Simulation summary

N₂O on bare low-quartz SiO₂(0001) with siloxane bridges, molecularly adsorbed at 0.70 per nm² by r2SCAN+rVV10 → smallest interatomic distance between non-bonded adsorbate N and surface O atoms 3.02 Å, largest change in N-N bond length on adsorption -0.001 Å, largest Δd(N-O) on adsorption 0.001 Å
NF3 adsorbed on β-Si3N4(0001) with 6.0 OH and 6.0 NH per nm², coverage 0.67 per nm², intact by r2SCAN+rVV10 (remark: the surface is metastable, as it has a lower form) → smallest interatomic distance between non-bonded adsorbate N and surface O atoms 3.03 Å, largest Δd(F-N) on adsorption -0.002 Å